Calculated properties

HSE06 predicts that FeNiGa6 in Pmn21 has a calculated E_gap of 0.00 eV.